Ba$_2$Cu$_2$Al$_3$ (No. 12) by r2SCAN → real dielectric function ε$_1$(633 nm) 0.12, dielectric loss factor ε″ at 633 nm wavelength 18
Y$_2$Ni$_2$Ir$_2$P$_3$ (No. 119) by r2SCAN → real dielectric function ε$_1$(633 nm) 4.7, dielectric loss factor ε″ at 633 nm wavelength 19
Au$_3$GaAl (No. 59) by r2SCAN → real dielectric function ε$_1$(633 nm) -16, dielectric loss factor ε″ at 633 nm wavelength 25
MoAs$_4$ (No. 15) by r2SCAN → real dielectric function ε$_1$(633 nm) 16, dielectric loss factor ε″ at 633 nm wavelength 13
SrMg$_4$Si$_2$ (No. 136) by r2SCAN → real dielectric function ε$_1$(633 nm) 4.4, dielectric loss factor ε″ at 633 nm wavelength 25
Y$_2$Mn$_5$B$_4$ (No. 69) by r2SCAN → real dielectric function ε$_1$(633 nm) 4.8, dielectric loss factor ε″ at 633 nm wavelength 17
Ca$_2$RhGe (No. 38) by r2SCAN → real dielectric function ε$_1$(633 nm) -6.9, dielectric loss factor ε″ at 633 nm wavelength 18
MgPd$_2$Zn$_2$ (No. 127) by r2SCAN → real dielectric function ε$_1$(633 nm) -7.7, dielectric loss factor ε″ at 633 nm wavelength 8.9
Rh$_6$ZnAl$_5$ (No. 65) by r2SCAN → real dielectric function ε$_1$(633 nm) 1.7, dielectric loss factor ε″ at 633 nm wavelength 17
La$_8$PtAg$_2$ (No. 12) by r2SCAN → real dielectric function ε$_1$(633 nm) -13, dielectric loss factor ε″ at 633 nm wavelength 22
BiSb4S8 (F-43m) by r2SCAN+rVV10 → real dielectric function ε$_1$(633 nm) 15, dielectric loss factor ε″ at 633 nm wavelength 4.4
Ba$_4$PtAu$_2$ (No. 12) by r2SCAN → real dielectric function ε$_1$(633 nm) -4.5, dielectric loss factor ε″ at 633 nm wavelength 6.7
Cu$_5$Si (No. 189) by r2SCAN → real dielectric function ε$_1$(633 nm) -13, dielectric loss factor ε″ at 633 nm wavelength 12
ZrNi4B (P6/mmm) by r2SCAN → real dielectric function ε$_1$(633 nm) -7.8, dielectric loss factor ε″ at 633 nm wavelength 23
CaMgAgSn$_2$ (No. 119) by r2SCAN → real dielectric function ε$_1$(633 nm) 3.6, dielectric loss factor ε″ at 633 nm wavelength 18
La$_2$Y$_3$ScTe$_6$ (No. 12) by r2SCAN+rVV10 → real dielectric function ε$_1$(633 nm) -1.0, dielectric loss factor ε″ at 633 nm wavelength 3.7